DFT-r2SCAN gives LiInSiO$_{4}$ in Pnma an ε$_{∞}$ of 3.13, a frequency of the lowest-lying optical mode of 88 cm-1, a maximum zone-center phonon frequency with LO-TO splitting of 1070 cm-1 and a 1/ε$_{∞}$ − 1/ε_0 of 0.2109.

a fit to the RPA's screening (on r²SCAN's bands) gives Cu$_{2}$CdSnTe$_{3}$S in Cm an inverse screening length of 1.17 Å⁻¹.

DFT-PBEsol gives MoCoB$_{2}$ in Pnma a bulk modulus B$_{0}$ of 322 GPa.

r²SCAN+U, with PBEsol+U's ε∞ predicts that LiNiCoF$_{6}$ in P4$_{2}$nm has an ε(0) of 7.2.

DFT-r2SCAN gives Y$_{6}$WO$_{12}$ in R-3 a mass per unit volume of 5.89 g/cc, a formation energy ΔE$_{cp}$ relative to the most competing phases of -9 meV per atom and a cohesive energy (E$_{coh}$) of 7.14 eV per atom. As measured, Y6WO12 (Fm-3m) has a density of 6 g/cm³.

DFT-HSE06 predicts that MgMn$_{2}$(PO$_{4}$)$_{2}$F$_{2}$ in P-1 (remark: without scattering by spins) has an aa component of the lattice thermal conductivity tensor at 300 K (phonon Boltzmann equation, DFT-HSE06) of 6.65 W/m·K, a BTE-calculated LTC along the b axis at 300 K using HSE06 of 9.60 W/m·K, a c-axis lattice thermal conductivity at 300 K from the Boltzmann transport equation with HSE06 of 5.27 W/m·K, an isotopically pure mean κ$_{L}$ at 300 K (HSE06, BTE) of 6.75 W/m·K and a κ$_{ph}$ at 300 K along the most thermally conductive direction, from the BTE at the HSE06 level of 9.63 W/m·K.

r²SCAN+rVV10 gives Na2ZrS3 in C2/m a largest principal value of the r2SCAN BTE lattice thermal conductivity tensor at 300 K of 3.08 W/m·K.

DFT-r2SCAN gives the (110) Cr$_{3}$IrN surface in Pm-3m a surface energy per unit area of 2.51 J m-2.

DFT-PBEsol predicts that fcc Co has a direction-averaged CLTE (PBEsol, full QHA, T = 300 K) of 11.0 ppm/°C and a proportion of the positive thermal expansion contribution cancelled by negative-Grüneisen phonons at 300 K in PBEsol of 0.00 %. In the lab, it shows a linear thermal expansion coefficient of 12.3 10⁻⁶/K (β (fcc), polycrystal, 293 K, β-phase retained at room temperature).

r²SCANh, of the electrons alone, at long wavelengths predicts that La$_{4}$Ga$_{6}$O$_{15}$ in Ima2 has a linear birefringence of 0.037 and an optical refractive index of 1.918.

G0W0 with spin-orbit coupling gives Mg$_{2}$CdTe$_{3}$ in Cc a computed band-gap energy of 3.02 eV.

an optimally tuned hybrid (PBE-based) gives TlTmTe$_{2}$ in R-3m (remark: 4f levels left out) a computed optimally tuned hybrid-functional separation between the lowest direct gap and the fundamental gap of 1.03 eV, a tuned SR EXX fraction of 31.2 % and a spread of the Wannier function used for tuning of 4.54 Å².

a photodiode's simulation (drift-diffusion, with HSE06's gap and carriers and r²SCAN+rVV10's spectrum) predicts that CsBeSbSe$_{3}$ in P2$_{1}$/c (wavelength: 940, thickness: 600, diameter: 5, bias: 1.2, gap: HSE06, bands: hse06) (remark: for evenly absorbed light, since the calculation absorbs none) has a photodetector bandwidth of 0.48 GHz and a J$_{sat}$ of 148.3 A/cm².

r²SCAN+rVV10 predicts that MgMnF$_{6}$ in R-3 (remark: the magnetic order is undecided) has a magnetic moment of 0.38 Bohr magnetons per atom.

AMSET (on HSE06's bands) predicts that GeSeS in I2$_{1}$2$_{1}$2$_{1}$ (wavelength: 980, thickness: 1500, diameter: 30, bias: 3, gap: HSE06, bands: hse06) has a μ$_{n}$ (photodiode) of 46.0 cm² V⁻¹ s⁻¹ and a μ$_{h}$ (photodiode) of 27.6 cm² V⁻¹ s⁻¹.

r²SCANh gives Li4Ca2MgSi2N6 in C2/m a computed minimum direct band gap of 4.58 eV, a mass per unit volume of 2.84 g/cc and a formation energy ΔE$_{cp}$ relative to the most competing phases of -11 meV per atom.